Calculated properties

## ZrHfS$_2$Se$_2$, P incorporated on the Se sublattice (PSe) (site 1 of 4) in a sheet, on 1 of 12 sublattice sites
DFT (PBEsol) results
remark: doubtful
workfunction: 5.98 eV

## CuPt$_2$Co$_2$ (110) (Imm2), 8.5 Å thin film
SOGGA results
workfunction: 5.25 eV